LAK on r²SCAN geometries gives an O atom (bonded to 1 In, 1 Ga and 1 Zn; to 1 In, 1 Ga and 2 Zn without the defect; 2.53 Å from the defect) at an O vacancy holding two H (charge 0; as two H on metals; the missing O was bonded to 1 In, 1 Ga and 1 Zn; nearest metals Zn at 2.1 Å, In at 2.1 Å, Zn at 2.7 Å, Ga at 3.0 Å and Ga at 3.1 Å) in amorphous InGaZnO4 (cooled at 3 K/ps) (remark: such values missed their lab check; a learned potential made the glass) a C_Q (e²qQ/h) of ¹⁷O of 4.25 MHz.